DFT results

At the r²SCAN+rVV10 level, tetragonal TiAl(110) covered by cubic FeCo(110) shows a work of interfacial separation of 3.99 J/m², a smallest cross-interface atomic separation of 2.39 angstrom and a contact potential of 0.94 eV. At the r²SCAN+rVV10 level, rhombohedral GaF3(10-14) covered by tetragonal Ba4Sb2O(001) shows a work of interfacial separation of 0.60 J/m², a smallest cross-interface atomic separation of 2.58 angstrom and an interface dipole of -2.14 eV. According to r²SCAN+rVV10, hexagonal YB2(10-11) covered by A15 Nb3Au(100) has a work of interfacial separation of 3.37 J/m², a smallest cross-interface atomic separation of 2.26 angstrom and a contact potential of 1.25 eV. At the r²SCAN+rVV10 level, Rh(111) on SrF2(111) (fluorite structure) (remark: this method failed a lab check: a work of adhesion's change between two substrates) shows a work of separation (WoS) of 0.59 J/m², a work of adhesion (capped at twice the metal surface energy) of 0.59 J/m² and an equilibrium contact angle of 141 °. According to r²SCAN+rVV10, hexagonal SrAg5(0001) covered by fluorite-type PtIn2(111) has a work of interfacial separation of 1.59 J/m², a smallest cross-interface atomic separation of 2.64 angstrom and a contact potential of -0.07 eV. At the r²SCAN+rVV10 level, trigonal SrZn2P2(0001) covered by cubic ZnSe(111)A shows a work of interfacial separation of 0.92 J/m², a smallest cross-interface atomic separation of 2.52 angstrom and an interface dipole of -0.15 eV. According to r²SCAN+rVV10, orthorhombic Ir3Si4(100) covered by tetragonal InBi(102) has a work of interfacial separation of 1.74 J/m², a smallest cross-interface atomic separation of 2.74 angstrom and a contact potential of -0.55 eV. At the r²SCAN+rVV10 level, P63/mmc Zr(0001) on P21/c LaTaO4(100) (remark: this method failed a lab check: work of separation) shows a work of interfacial separation of 1.96 J/m².